DFT results

crystal  system  theory  H-H distance at the transition state (a bond that the reaction forms) [Å]  Si-H distance at the transition state (a bond that the reaction breaks) [Å]  Ge-H distance at the transition state (a bond that the reaction breaks) [Å]  lower bound on the transition state's imaginary frequency [cm-1]
H-covered Si(001)-2×1 with unrebonded SB steps  reaction H* + H* → H2(g) (recombinative desorption) at two neighbouring atoms of a step's edge (Si-H and Ge-H), 4.73 nm² cell  r2SCAN+rVV10  0.78  2.41  2.49  87